DFT results

According to HSE06, Pb3Hf2TiO9 (P3m1) has a computed band-gap energy of 4.01 eV.
According to HISS, Ba3Ti2S7 (I4/mmm) (at 2 GPa) (remark: doubtful) has a computed band-gap energy of 0.91 eV.